According to DFT (r2SCAN), the (100) β-Ba2TiO4 surface has a surface energy γ of 0.67 J/m^2. At the DFT (r2SCAN) level, the (105) CsPd2P2 surface (space group I4/mmm) shows a surface energy γ of 0.43 J/m^2. At the DFT (r2SCAN) level, the (111) surface of Cu3Ga (space group Pm-3m) shows a surface energy γ of 1.24 J/m^2. At the DFT (r2SCAN) level, the (100) surface of LiPN2 (space group I-42d) shows a surface energy γ of 2.34 J/m^2.